1. bare Ru(0001), one impact of a neutral 5 eV O atom, incident along the normal, aimed at a point 0.1 Å from the highest Ru atom, on a line that passes 0.10 Å from Ru at the top and 1.48 Å from Ru 2.0 Å below the top, slab at 0 K, at the moment of the greatest force on the projectile: r2SCAN+rVV10 on r2SCAN geometries (remark: not checked against measurements; one trajectory, not a mean) E_pot − E_pot(slab at rest, projectile at ∞) 4.09 eV
2. clean Pt(111) surface, one impact of a neutral 6.8 eV Xe atom, 45° off-normal incidence, aimed along a line 1.63 Å from one top-layer Pt atom and 1.95 Å from another, substrate temperature 0 K, at the instant of maximum force on the projectile: RPBE on r2SCAN geometries (remark: not checked against measurements; one trajectory, not a mean) E_pot − E_pot(slab at rest, projectile at ∞) 3.55 eV
3. chlorinated monoclinic HfO2(-111), with 2.3 terminal Cl and 6.9 bridging Cl per nm², one impact of a neutral 25 eV Ar atom, incident along the normal, on a line that passes 0.48 Å from Cl 1.1 Å above the top and 1.72 Å from Hf 0.6 Å below the top, slab at 0 K, at the moment of the greatest force on the projectile: r2SCAN+rVV10 on r2SCAN geometries (remark: not checked against measurements; one trajectory, not a mean) E_pot − E_pot(slab at rest, projectile at ∞) 11.43 eV
4. bare W(100), one impact of a neutral 15 eV He atom, incident along the normal, on a line that passes 0.70 Å from W at the top and 1.57 Å from W 1.5 Å below the top, slab at 0 K, at the moment of the greatest force on the projectile: r2SCAN meta-GGA (remark: not checked against measurements; one trajectory, not a mean) E_pot − E_pot(slab at rest, projectile at ∞) 10.08 eV
5. bare Si(100) p(2x2) slab with tilted dimers, one impact of a neutral 50 eV Ar atom, incident at 30° from the normal, on a line that passes 0.40 Å from Si 0.7 Å below the top and 1.33 Å from Si 1.4 Å below the top, slab at 0 K, at the moment of the greatest force on the projectile: HSE06 on r2SCAN geometries (remark: not checked against measurements; one trajectory, not a mean) E_pot − E_pot(slab at rest, projectile at ∞) 20.65 eV
6. clean Cu(111) surface, one impact of a neutral 5 eV O atom, θi = 0° from the normal, aim point 0.1 Å off the topmost Cu, impact parameter b = 0.10 Å (top Cu) and 1.36 Å (Cu, 2.1 Å deep), T_slab = 0 K, at peak projectile force F_max: PBEsol on r2SCAN geometries (remark: not checked against measurements; one trajectory, not a mean) E_pot − E_pot(slab at rest, projectile at ∞) 3.04 eV
7. graphite (0001), one impact of a neutral 36 eV Ar atom, incident along the normal, on a line that passes 0.70 Å from C at the top and 0.72 Å from C at the top, slab at 0 K, at the moment of the greatest force on the projectile: r2SCAN+rVV10 on r2SCAN geometries (remark: not checked against measurements; one trajectory, not a mean) E_pot − E_pot(slab at rest, projectile at ∞) 16.58 eV
8. rearranged form of amorphous SiO2 with F, one impact of a neutral 25 eV Ar atom, incident along the normal, aimed at a point 0.1 Å from the middle of the widest gap between the top atoms, on a line that passes 1.84 Å from F 0.5 Å below the top and 1.56 Å from O 1.2 Å below the top, slab at 0 K, at the moment of the greatest force on the projectile: PBEsol on r2SCAN geometries (remark: not checked against measurements; one trajectory, not a mean; a learned potential made the glass) E_pot − E_pot(slab at rest, projectile at ∞) 11.79 eV
9. clean Mo(110) surface, one impact of a neutral 25 eV Cl atom, incident along the normal, on a line that passes 0.87 Å from Mo at the top and 0.84 Å from Mo 2.1 Å below the top, slab at 0 K, at the moment of the greatest force on the projectile: RPBE on r2SCAN geometries (remark: not checked against measurements; one trajectory, not a mean) E_pot − E_pot(slab at rest, projectile at ∞) 12.09 eV
10. Cl-terminated Si0.5Ge0.5(100)-(2×1) (one Cl per dimer atom), one impact of a neutral 50 eV Ar atom, incident along the normal, aimed at a point 0.1 Å from the middle of the widest gap between the top atoms, on a line that passes 1.85 Å from Ge 1.2 Å below the top and 0.23 Å from Ge 2.5 Å below the top, slab at 0 K, at the moment of the greatest force on the projectile: PBEsol on r2SCAN geometries (remark: not checked against measurements; one trajectory, not a mean) E_pot − E_pot(slab at rest, projectile at ∞) 32.83 eV